{"formula": "TlYTe₂ (thallium yttrium telluride)", "sg": "R3̄m", "xc": "r2SCAN+rVV10, averaged at 300 K", "average hole effective mass [m0]": 0.22}
{"formula": "LuI2Br", "sg": "C2", "xc": "r2SCAN+rVV10, averaged at 300 K", "average hole effective mass [m0]": 1.30}
{"formula": "CuSe2Cl", "sg": "P21/c", "xc": "r2SCAN+rVV10, averaged at 300 K", "average hole effective mass [m0]": 1.66}
{"formula": "MnSbS₂Br", "sg": "C2/m", "xc": "r2SCAN+rVV10, averaged at 300 K", "average hole effective mass [m0]": 0.86}